Calculated properties

Within r2SCAN meta-GGA, a (001)-oriented orthorhombic Ba1 Mg4 Zn1 surface [Pmma] (terminated by Ba over 2 Mg) is found to have a direction-averaged surface stress (tensile positive) of 0.5 N/m.
Within r2SCAN meta-GGA, a (01-18)-oriented rhombohedral Ga3 Mn1 Ni4 surface [R-3m] (terminated by Ga3 Mn1 Ni4 over Ga3 Mn1 Ni4) is found to have a direction-averaged surface stress (tensile positive) of 3.4 N/m.
The (100) surface of Mg3MnO2(BO3)2 [C2/m] (ending in O over Mg, O and B) was studied in r2SCAN+U, where its direction-averaged surface stress (tensile positive) equals 2.0 N/m.
Within r2SCAN meta-GGA, a (11-20)-oriented rhombohedral Ag1 Al2 Ga1 Sc4 surface [R-3m] (terminated by Ag1 Al2 Ga1 Sc4 over Ag1 Al2 Ga1 Sc4) is found to have a direction-averaged surface stress (tensile positive) of 1.4 N/m.